DFT results

rutile GeO2 (space group P4_2/mnm), (Va_O–Va_Ge) defect complex / DFT (r2SCAN) (remark: v_Ge–v_O can rearrange into a lower defect; v_Ge can rearrange into a lower defect) / association energy for Va_Ge′′′ + Va_O^•• -> (Va_Ge-Va_O)′ (energy cost of separating the pair): 3.95 eV
monoclinic GaInO4Zn (space group P2/m), (Si_Ga–Si_Ga) defect complex, ordered alloy structure / PBE0 / association energy for Si_Ga^• + Si_Ga^• -> (Si_Ga-Si_Ga)^•• (energy cost of separating the pair): 0.09 eV
monoclinic HfO2, (Li_i–Lu_Hf) defect complex / hybrid DFT (HSE06) / association energy for Fermi level at the host's own trapped hole's level (energy cost of separating the pair): -0.06 eV / association energy for EF = Ev + Eg/2 (energy cost of separating the pair): 0.29 eV / association energy for neutral defects (energy cost of separating the pair): 5.23 eV
4H-CSi, (Va_C–O_C) defect complex / DFT (r2SCAN) / association energy for O_C^•• + Va_C^•• -> (O_C-Va_C)^•••• (energy cost of separating the pair): -1.60 eV / association energy for O_C^•• + Va_C^× -> (O_C-Va_C)^•• (energy cost of separating the pair): 1.29 eV / association energy for O_C^• + Va_C^× -> (O_C-Va_C)^• (energy cost of separating the pair): 2.12 eV / association energy for O_C^× + Va_C^× -> (O_C-Va_C)^× (energy cost of separating the pair): 2.77 eV / association energy for O_C^× + Va_C′ -> (O_C-Va_C)′ (energy cost of separating the pair): 2.46 eV
β-N4Si3, (C_Si–C_N) defect complex / hybrid DFT (HSE06) / association energy for C_N^• + C_Si^• + h⁺ -> (C_N-C_Si)^••• (energy cost of separating the pair): 0.69 eV / association energy for C_N^• + C_Si^• -> (C_N-C_Si)^•• (energy cost of separating the pair): 0.66 eV / association energy for C_N^• + C_Si^× -> (C_N-C_Si)^• (energy cost of separating the pair): 0.88 eV / association energy for C_N^× + C_Si^× -> (C_N-C_Si)^× (energy cost of separating the pair): 1.13 eV / association energy for C_N′ + C_Si^× -> (C_N-C_Si)′ (energy cost of separating the pair): 0.95 eV / association energy for C_N′ + C_Si′′ -> (C_N-C_Si)′′′ (energy cost of separating the pair): 0.03 eV
alpha-quartz O2Si, (F_O–C_Si) defect complex / DFT (r2SCAN) (remark: the host may rearrange around F_O(0)) / association energy for C_Si^× + F_O^× -> (C_Si-F_O)^× (energy cost of separating the pair): 2.55 eV
alpha-Al2O3 (space group R-3c), vacancy of Al next to interstitial H / DFT (r2SCAN) (remark: v_Al can rearrange into a lower defect) / association energy for Va_Al′ + H_i^• -> (Va_Al-H_i)^× (energy cost of separating the pair): 2.36 eV / association energy for Va_Al′′ + H_i^• -> (Va_Al-H_i)′ (energy cost of separating the pair): 2.64 eV / association energy for Va_Al′′′ + H_i^• -> (Va_Al-H_i)′′ (energy cost of separating the pair): 2.78 eV
Si-I, (Te_Si–Au_Si) defect complex / DFT (r2SCAN) / association energy for Au_Si′ + Te_Si^•• -> (Au_Si-Te_Si)^• (energy cost of separating the pair): 1.53 eV / association energy for Au_Si′ + Te_Si^• -> (Au_Si-Te_Si)^× (energy cost of separating the pair): 1.64 eV / association energy for Au_Si′ + Te_Si^× -> (Au_Si-Te_Si)′ (energy cost of separating the pair): 1.61 eV
m-O2Zr, (Sc_Zr–Cl_O) defect complex / DFT (r2SCAN) / association energy for Cl_O^• + Sc_Zr′ -> (Cl_O-Sc_Zr)^× (energy cost of separating the pair): 0.68 eV / association energy for Cl_O^× + Sc_Zr′ -> (Cl_O-Sc_Zr)′ (energy cost of separating the pair): 0.54 eV
wurtzite GaN (space group P63mc), C on N's site next to S on N's site / hybrid DFT (HSE06) / association energy for C_N^× + S_N^• -> (C_N-S_N)^• (energy cost of separating the pair): 0.20 eV / association energy for C_N′ + S_N^• -> (C_N-S_N)^× (energy cost of separating the pair): 0.48 eV
wurtzite ZnO (space group P63mc), In on Zn's site next to Mg on Zn's site / PBE0 / association energy for In_Zn^• + Mg_Zn^× -> (In_Zn-Mg_Zn)^• (energy cost of separating the pair): 0.00 eV
h-BN, (H_i–H_i) defect complex / DFT (r2SCAN) / association energy for H_i′ + H_i^• -> (H_i-H_i)^× (energy cost of separating the pair): 2.98 eV / association energy for H_i′ + H_i′ -> (H_i-H_i)′′ (energy cost of separating the pair): -0.77 eV
wurtzite AlN, (Ga_Al–B_Al) defect complex / hybrid DFT (HSE06) / association energy for B_Al^• + Ga_Al^× -> (B_Al-Ga_Al)^• (energy cost of separating the pair): 0.06 eV / association energy for B_Al^× + Ga_Al^× -> (B_Al-Ga_Al)^× (energy cost of separating the pair): 0.07 eV
beta-Ga2O3 (space group C2/m), (H_i–Sn_Ga) defect complex / DFT (r2SCAN) / association energy for Sn_Ga^• + H_i^• -> (Sn_Ga-H_i)^•• (energy cost of separating the pair): -0.40 eV
zinc-blende CdTe (space group F-43m), (P_Te–As_Te) defect complex / DFT (r2SCAN) / association energy for As_Te′ + P_Te′ -> (As_Te-P_Te)′′ (energy cost of separating the pair): -0.31 eV
monoclinic ordered Hf0.5Zr0.5O2 (space group Pc), (Y_Hf–Sc_Hf) defect complex, ordered alloy structure / PBE0 / association energy for Sc_Hf^× + Y_Hf^× -> (Sc_Hf-Y_Hf)^× (energy cost of separating the pair): 0.56 eV / association energy for Sc_Hf′ + Y_Hf′ -> (Sc_Hf-Y_Hf)′′ (energy cost of separating the pair): -0.14 eV